Task: estimate the MACE-MPA-0 (machine-learned potential) result for trigonal RhCu₄Al₃ (P3m1, No. 156) (remark: without LO-TO splitting).
Answer: ω_max(Γ) 324 cm⁻¹

Task: estimate the r2SCAN result for tetragonal WCo₂GeSi₂ (P4mm, No. 99) (remark: without LO-TO splitting).
Answer: ω_max(Γ) 386 cm⁻¹